First-principles data

With GFN1-xTB (tight binding), we obtain for a 2D sheet of SSeTi (uniaxial strain ε<sub>yy</sub> = +4%, y in-plane and ⊥ shortest lattice vector) an energy relative to the unstrained cell of 6.887 meV/atom and a uniaxial stress, positive in tension of 1.627 N/m.
With vdW-DF2, we obtain for Pb<sub>4</sub>Pd<sub>3</sub> in R-3m, #166 (lattice parameters set to Pd<sub>3</sub>Sn<sub>4</sub> values) a density of states within about 0.2 eV of the Fermi level of 0.464 states/eV per atom.
With MS-B86bl, we obtain for CrRh<sub>5</sub> in P4/mmm, #123 (uniaxial ε_[100] = +2.4%, ε<sub>⊥</sub> = 0) a density of states within about 0.2 eV of the Fermi level of 1.099 states/eV per atom, an energy relative to the unstrained cell of 12.15 meV/atom and a uniaxial stress, positive in tension of 12.17 GPa.
With HSE06, we obtain for Cr<sub>2</sub>Hf<sub>3</sub>In<sub>3</sub> in Immm, #71 (collinear AFM, moments changing sign from one (010) plane to the next) a density of states within about 0.4 eV of the Fermi level of 0.372 states/eV per atom and a largest spin moment on one atom of 3.804 μB.
Calculations on C<sub>2</sub>N<sub>2</sub>Se<sub>2</sub>Sn in P-1, #2 (lattice parameters set to SnC<sub>2</sub>N<sub>2</sub>S<sub>2</sub> values) with rev-vdW-DF2 yield a mean electron effective mass of 0.87 electron masses.
With rSCAN, we obtain for Al<sub>6</sub>GaN<sub>8</sub>Sc in P3m1, #156 a median energy of the optical transitions of 8.751 eV.
Calculations on RuTa<sub>4</sub> in I4/m, #87 with HISS+SOC yield a density of states within about 0.2 eV of the Fermi level of 0.445 states/eV per atom.
Calculations on AsMnMo in P-43m, #215 (-0.75% uniaxial strain parallel to [110]) with PET-OMat-S (machine-learned potential) yield a volume of 15.7 Å³ per atom.
With PBEsol, we obtain for Al<sub>3</sub>LaPd<sub>4</sub> in C2/m, #12 ((0001) biaxial strain, ε<sub>∥</sub> = +2%, ε<sub>⊥</sub> = 0) (remark: doubtful: it relaxed to a cell whose proportions differ from the given one's by over 8%) a computed band gap of 0.00 eV.
With PBEsol, we obtain for Ni3Cu2Co2 in C2/m a formation energy of 0.05 eV per atom.
With r2SCAN, we obtain for AgNiS<sub>2</sub> in P6<sub>3</sub>/mmc, #194 ((0001) biaxial strain, ε<sub>∥</sub> = +2.25%, ε<sub>⊥</sub> = 0) a computed band gap of 0.00 eV.
With PBEsol, we obtain for Al<sub>5</sub>Ir<sub>6</sub>Li in Cmmm, #65 (+1% uniaxial strain parallel to [001]) (remark: doubtful) an energy relative to the unstrained cell of 1.258 meV/atom.
With r2SCAN+rVV10, we obtain for C4HN5 in P21/c (+2.4% biaxial strain in the (010) plane) a mean electron effective mass of 2.84 electron masses.
With MACE-MPA-0+D3(BJ) (machine-learned potential), we obtain for Ga<sub>4</sub>SnTe<sub>7</sub> in Pc, #7 a formation energy of -0.27 eV per atom.
Calculations on BaZnS2O8 in P-3 with r2SCAN yield a computed smallest direct gap of 6.385 eV.
With r2SCAN, we obtain for Au<sub>2</sub>CuNi<sub>3</sub>Sn<sub>2</sub> in Pm, #6 (-1.2% uniaxial strain parallel to [100]) a density of states within about 0.2 eV of the Fermi level of 0.514 states/eV per atom, an energy relative to the unstrained cell of 0.680 meV/atom and a uniaxial stress, positive in tension of -1.418 GPa.